{"formula": "H-covered Si(001)-2×1 with unrebonded SB steps", "case": "reaction H* + H* → H2(g) (recombinative desorption) at two neighbouring atoms of a step's edge (Si-H and Ge-H), 4.73 nm² cell", "xc": "r2SCAN+rVV10", "remark": "a state with two lone dangling bonds may have a lower, spin-polarized form; its electronic state is in doubt", "zero-point energy correction to the reaction energy to the separated products [eV]": -0.15}
{"formula": "bare Si(100) slab with p(2×2) dimer buckling", "case": "Cl atom (in Cl2OW; bonded to W; one of 2 alike) of reacted WOCl4 (split into Cl2OW (on Si) and 2 × Cl (on Si)), areal coverage of 0.85 per square nanometer", "xc": "r2SCAN on r2SCAN+rVV10 geometries", "remark": "other products may be lower", "ground-state partial charge on Cl from Bader analysis [e]": -0.48}
{"formula": "an isolated pair of neutral C and Cl atoms", "case": "lowest electronic state found, head-on collision, by centre-of-mass energy", "xc": "scalar-relativistic CCSD(T)", "remark": "not checked against measurements", "apsis of the collision at 1 eV [Å]": 1.237, "apsis of the collision at 3 eV [Å]": 1.191, "apsis of the collision at 10 eV [Å]": 1.086, "apsis of the collision at 30 eV [Å]": 0.937, "apsis of the collision at 100 eV [Å]": 0.728, "apsis of the collision at 300 eV [Å]": 0.4952}
{"formula": "SiO2(101) (α-cristobalite, 4.9 single silanols/nm²)", "case": "reaction O-SiH3* + H → O-SiH2* + H2 (hydrogen abstraction by a radical; following O-H* + SiH3(NiPr2) → O-SiH3* + HNiPr2; the grafted Si is bonded to one O of the surface), A_cell = 1.63 nm²", "xc": "RPBE//r2SCAN+rVV10", "remark": "not checked against measurements; no other adsorption site was searched", "E(pre-reaction complex) − E(surface) − E(gas-phase reactant) [eV]": 0.06}
{"formula": "gas-phase dissociative electron attachment e⁻ + CH2C≡CH → CHCCH + H⁻", "case": "parent molecule: propargyl radical", "xc": "PBE0-D3(BJ)//ωB97X-D3(BJ)", "remark": "not checked against measurements", "thermodynamic energy threshold E_thr at 0 K [eV]": 3.37}
{"formula": "cubic magnesium oxide (MgO)", "sg": "Fm-3m, no. 225", "case": "O vacancy paired with N at the O position (V_O–N_O), most favourable atomic arrangement for each defect charge", "xc": "DD-r2SCAN", "remark": "not checked against measurements", "relaxation volume of the defect with charge 0 [Å^3]": 5.6}
{"formula": "amorphous indium zinc oxide with an atomic In:Zn ratio of 5:1", "case": "Zn atom (bonded to 4 O at 1.87 to 2.08 Å), non-defective cell, melt-quench realization 2", "xc": "HSE06 on r2SCAN geometries", "remark": "such values missed their lab check; a learned potential made the glass; the sign means little, as η is near 1", "⁶⁷Zn C_Q [MHz]": -24.8}
{"formula": "interstitial N atom located within the sheet of suspended monolayer MoSi2N4", "xc": "dielectric-dependent range-separated hybrid r2SCAN", "remark": "the same atoms are lower as another defect; such values missed their lab check", "(1+/0) charge transition level above the VBM [eV]": 0.52, "(1+/0) charge transition level below the CBM [eV]": 2.33, "(+1/0) charge transition level relative to the vacuum level [eV]": -5.51, "(0/1-) charge transition level above the VBM [eV]": 1.42, "(0/1-) charge transition level below the CBM [eV]": 1.43, "(0/-1) charge transition level relative to the vacuum level [eV]": -4.61}
{"formula": "excess Sc atom in non-crystalline Al2O3", "case": "charge state 0, averaged over the lowest-energy site in each cell", "xc": "r²SCAN", "remark": "not checked against measurements; a learned potential made the glass; charge or spin leaves the guest in some cells; the glass settled further in some cells", "E_sol vs. bulk Sc [eV]": 0.85, "insertion energy relative to an isolated Sc atom [eV]": -3.16}
{"formula": "W", "sg": "Im-3m", "case": "free-standing 0.6 nm diameter [110] nanowire, 8 atoms per repeat, 300 K, current along the wire", "xc": "PBEsol on rescaled r2SCAN geometries", "remark": "not checked against measurements", "Sharvin conductance at a Fermi-level offset of -0.2 eV [G₀]": 4.33, "Sharvin conductance at a Fermi-level offset of -0.1 eV [G₀]": 5.12, "Sharvin conductance at a Fermi-level offset of +0.1 eV [G₀]": 3.18, "Sharvin conductance at a Fermi-level offset of +0.2 eV [G₀]": 2.25}
{"formula": "the first transition state in the aqueous cleavage of the Si-O bond of Si(OH)3-OSiH3 (a cluster model of SiO2) by H2SO4", "case": "3 further explicit waters, etchant at 1 mol/L, its parts already together, associative path; at this point: Si-O forms and 2 H transfers", "xc": "ωB97M-V/SMD//B3LYP-D4", "Si-O Wiberg bond order (bond to the leaving group)": 0.47, "partial charge on the central Si from IAO population analysis [e]": 1.87, "q_IAO(leaving O) [e]": -0.89, "Wiberg bond order of the Si–O bond being formed": 0.41}
{"formula": "Al0.25Ga0.75N(0001)–Al2O3 interface structure", "case": "O atom (bonded to 3 Al at 1.73 to 1.89 Å; 2.7 Å from the defect's centre; 5.2 Å into the amorphous Al2O3 from the interface at the Ga face (0001) of Al0.25Ga0.75N) at an O vacancy (charge +2; 3.2 Å into the amorphous Al2O3 from the interface at the N face (000-1) of Al0.25Ga0.75N) in a stack", "xc": "r2SCAN ΔSCF on HSE06 geometries", "remark": "atoms' shifts narrowly missed their lab check; one small model of the interface; the glass has partly ordered; includes a wider rearrangement of the stack; atoms move off their sites", "O 1s core-level shift relative to the same atom in the defect-free structure [eV]": 1.36}
{"formula": "disordered RuO2 layer on Ru(0001), with 3.8 OH per nm² (a model of ruthenium's native oxide)", "case": "reaction O-[C3H9Si]* + MoCl5 → O-MoCl4* + [C3H9Si]Cl at a full inhibitor layer of (dimethylamino)trimethylsilane (bound by SiMe3(NMe2) + H* → SiC3H9* + C2H7N; 2.5 per nm²), less one molecule per cell,, 1.57 nm² cell, gas at 10 Pa", "xc": "transition-state theory on rev-vdW-DF2//r2SCAN+rVV10", "remark": "not checked against measurements; a surface atom is drawn up, over an unknown barrier; an unconfirmed saddle; its electronic state is in doubt; one patch of a glass that a learned potential made; other bonds change too; with estimated vibrations", "log10[k(400 °C)/s⁻¹] for the adsorbed precursor state reacting": -4.6}
{"formula": "amorphous Al2O3 with 7.2 OH per nm²", "case": "reaction O-H* + MoO2Cl2 → O-MoO2Cl* + HCl at a full inhibitor layer of butylamine (bound by BuNH2 + OH* → C4H10N* + H2O; 3.6 per nm²), less one molecule per cell,, 1.11 nm² cell, gas at 10 Pa", "xc": "transition-state theory on HSE06-D3(BJ)//r2SCAN+rVV10", "remark": "not checked against measurements; one patch of a glass that a learned potential made; the separated products may be too high; the slab has a lower form; with estimated vibrations", "Arrhenius-form activation energy for release of the gaseous product from the surface at 400 °C [eV]": 0.65, "log10 of the desorption rate constant of the gaseous product in s⁻¹ at 400 °C": 10.8}
{"formula": "RuCp2 adsorbed on bare anatase TiO2(101)", "case": "undissociated, 0.86 molecules/nm²", "xc": "HSE06-D3//r2SCAN+rVV10", "remark": "not checked against measurements", "E_ads (negative for stable adsorption) [eV]": -0.79}
{"formula": "bare TiN(100)", "case": "reaction MoCl5 → MoCl4* + Cl* at a full inhibitor layer of butanethiol (bound by BuSH → C4H9S* + ½ H2; 5.6 per nm²), less one molecule per cell,, 1.78 nm² cell", "xc": "optB88-vdW//r2SCAN+rVV10", "remark": "not checked against measurements; other bonds change too; the inhibitors move aside, over an unknown barrier; the reference layer relaxed to a lower form", "energy of the adsorbed products relative to the separated reactants [eV]": -2.41}
{"formula": "gaseous Co(CO)2(NO)(PH3)⁺", "case": "doublet, cation of: dicarbonyl(nitrosyl)(phosphine)cobalt", "xc": "ωB97X-D3(BJ)", "Hirshfeld charge on Co [e]": 0.14, "q_Hirshfeld per CO ligand [e]": 0.16, "Hirshfeld charge on the nitrosyl ligand [e]": 0.18, "Hirshfeld partial charge on the phosphine ligand [e]": 0.37, "unpaired spin population on cobalt from Hirshfeld analysis": 1.70, "lowest net spin Nα − Nβ on one CO ligand (Hirshfeld partitioning)": 0.01}
{"formula": "intermediate of the gas-phase ligand exchange Pt(MeCp)(CH3)3 + Al(CH3)2Cl → Pt(MeCp)(CH3)2Cl + Al(CH3)3", "case": "spin singlet, original and newly formed bonds coexisting", "xc": "PW6B95-D3(BJ)//ωB97X-D3(BJ)", "remark": "not checked against measurements", "298 K enthalpy referenced to the isolated reactants [kJ mol⁻¹]": 35.7}
{"formula": "Al(CH2CHCH2)(C2H5)* fragmentation step giving Al(C2H5)* + CH2CHCH2* on an IrAl(110) slab with an Al/Ir mixed termination", "xc": "rev-vdW-DF2", "remark": "this method puts whole depositions too far uphill", "ΔE_rxn (species adsorbed separately) [eV]": -0.51}
{"formula": "monoclinic YAl3N4 (yttrium aluminum nitride)", "sg": "Cm, no. 8", "case": "C at the Al position (C_Al), ordered alloy structure, 2a position with 4 bonds to N averaging 1.96 Å in the host, growth conditions minimizing the defect formation energy, μ − μ(element) = 0 eV for C and -2.23 eV for Al", "xc": "r2SCAN with HSE06 band edges", "remark": "the host itself is unstable; the chemical potentials are unsure; not checked against measurements", "formation energy (charge +1, Fermi level at VBM) [eV]": 0.77, "formation energy (charge 0, Fermi level at VBM) [eV]": 3.43, "formation energy (charge -1, Fermi level at VBM) [eV]": 5.96, "formation energy (charge -2, Fermi level at VBM) [eV]": 9.75, "energy of defect formation with the Fermi level at the gap centre [eV]": 2.63}
{"formula": "the gas-phase dissociative ionization e⁻ + InMe(OAc) → InMe⁺ + OAc + 2 e⁻", "xc": "ωB97M-V//ωB97X-D3(BJ)", "remark": "not checked against measurements", "thermodynamic energy threshold E_thr at 0 K [eV]": 10.36}
{"formula": "tetragonal tungsten disilicide (WSi2)", "sg": "I4/mmm, no. 139", "case": "C11b structure, (110)[1-11] shear at a constant hydrostatic pressure of 4 GPa, other stress components relaxed, stress and strain relative to the hydrostatic state", "xc": "r²SCAN", "length of the most stretched Si–Si bond at 17.5% shear strain [Å]": 2.851, "length of the most stretched Si–Si bond at 21% shear strain [Å]": 2.901, "length of the most stretched Si–Si bond at 24.5% shear strain [Å]": 2.948, "length of the most stretched Si–Si bond at 28% shear strain [Å]": 2.990}
{"formula": "freestanding (110)-oriented monoclinic HfO2 (P21/c) thin film with a thickness of 3 cation layers", "case": "clean surface", "xc": "r2SCAN+rVV10", "remark": "not checked against measurements; it may have no barrier to the lower form; only metastable; the k-mesh can miss a band edge", "ionization energy of the surface with the higher vacuum level [eV]": 5.51, "ionisation energy on the lower-vacuum-level side [eV]": 5.39, "electron affinity χ on the side with the higher vacuum level [eV]": 1.96, "EEA on the low-vacuum-level side of the slab [eV]": 1.85, "calculated bandgap (counting any surface states) [eV]": 3.55}
{"formula": "interstitial O near the interface of amorphous SiO2 on amorphous InGaZnO4", "case": "1.1 Å into the amorphous InGaZnO4 from interface 2, bonded to 3 In at charge +2, bonded to 1 Ga + 2 Zn at charge -2", "xc": "HSE06", "remark": "one site in one model", "M_tot (spin) for charge state -1 [μB]": 1, "O–Zn bond length, the shortest bond of the O atom, in charge state -1 [Å]": 1.884, "intrinsic atomic orbital (IAO) partial charge of O in charge state -1 [e]": -0.75, "largest Hirshfeld atomic magnetic moment, on O, in charge state -1 [μB]": 0.50}
{"formula": "amorphous InGaZnO4 (cooled at 3 K/ps)", "case": "O atom (bonded to 3 In and 1 Ga; 3.86 Å from the defect) at an O vacancy holding one H (charge +1; as H on metal; the missing O was bonded to 2 In and 1 Ga; nearest metals Ga at 1.8 Å, In at 2.0 Å, In at 2.4 Å, Zn at 3.2 Å and Zn at 3.3 Å)", "xc": "HSE06 on r2SCAN geometries", "remark": "such values missed their lab check; a learned potential made the glass", "electric quadrupole coupling constant C_Q of the O-17 nucleus [MHz]": -2.66}
{"formula": "amorphous indium gallium oxide with an atomic In:Ga ratio of 1:5", "case": "O atom (bonded to 3 Ga; to 1 In and 2 Ga without the defect; 3.76 Å from the defect) at interstitial H (charge -1; as a hydroxyl; nearest metals Ga at 2.5 Å, In at 2.5 Å, Ga at 2.5 Å, Ga at 2.8 Å and In at 2.9 Å)", "xc": "HSE06 on r2SCAN geometries", "remark": "such values missed their lab check; a learned potential made the glass; metals trap two of the electrons, and in HSE06 such forms are almost never as stable as charge +1", "electric quadrupole coupling constant C_Q of the O-17 nucleus [MHz]": 5.61}
{"formula": "aqueous half-reaction [MoF5(H2O)] + e⁻ ⇌ [MoF5(H2O)]⁻", "xc": "r2SCAN-D4/SMD//B3LYP-D4 with no outer waters and a literature proton hydration energy", "remark": "the same calculation in ωB97M-V/SMD missed its lab check; the method's mean absolute error on like measurements is 0.26 V", "E°_red (vs. SHE) [V]": 0.52}
{"formula": "short-circuited MoN/wz-Ga0.67Sc0.33N/MoN heterostructure (Mo-terminated electrodes, all layers (0001)-oriented)", "case": "8 cation planes thick, ordered alloy with zigzag chains of the rarer cation, NiAs-type MoN strained to fit the film, single domain", "xc": "r2SCAN+rVV10", "remark": "not checked against measurements; an interface reacted", "E⊥ in the film (normal to the film plane, negative if opposing P) [MV/cm]": 0.2}
{"formula": "B4 zinc oxide", "case": "H in an interstitial position paired with N at the O position (H_i–N_O), charge +1, spin 1/2, about Cs symmetry, nucleus: H with 1 N at 1.03 Å, part of the defect, 1.03 Å from the atom with the most spin", "xc": "HSE06", "¹H principal hyperfine coupling constant (smallest in magnitude) [MHz]": 2.10, "¹H principal hyperfine coupling constant (intermediate in magnitude) [MHz]": -50.8, "¹H HFC Azz (principal value of largest magnitude) [MHz]": -92.5}
{"formula": "gas-phase reaction Co(CF3)(CO)4 → Co(CO)4 + CF3", "xc": "ωB97M-V//PBE0-D3(BJ)", "DH_298 (bond dissociation enthalpy) [kJ mol⁻¹]": 213.1, "reaction Gibbs energy, ΔrG, at T = 298 K and p = 1 bar [kJ mol⁻¹]": 153, "reaction Gibbs energy, ΔrG, at T = 500 K and p = 1 bar [kJ mol⁻¹]": 111, "reaction Gibbs energy, ΔrG, at T = 700 K and p = 1 bar [kJ mol⁻¹]": 71}
{"formula": "cubic vanadium (V)", "sg": "Im-3m, no. 229", "case": "C–vacancy complex, C coordination: 6 V, incl. E_f(vacancy), C source: CH4, H2 released", "xc": "r2SCAN+rVV10 on rescaled r2SCAN geometries", "remark": "not checked against measurements; run without spin, though r2SCAN would give the crystal moments", "heat of solution without zero-point correction [eV]": 2.30, "ZPE-corrected solution energy (ZPE from r2SCAN) [eV]": 1.75}
{"formula": "gas-phase ion-pair formation e⁻ + ZrCl3(OMe) → ZrCl2(OMe)⁺ + Cl⁻ + e⁻", "xc": "ωB97M-V//ωB97X-D3(BJ)", "remark": "not checked against measurements", "thermodynamic energy threshold E_thr at 0 K [eV]": 8.56}